Simulation summary

[GGA-PBEsol] Al diffusion along the Σ19 (116)[1-10] symmetric tilt grain boundary in bcc Mo (remark: the same calculation in r2SCAN missed its lab check): ΔE_sub of Al relative to the most stable Al state there = 0.00 eV, substitutional aluminum–molybdenum vacancy pair energy relative to the most stable aluminum state there = 0.78 eV, relative energy of the Al interstitial or interstitialcy, referenced to the most stable Al state there = 0.23 eV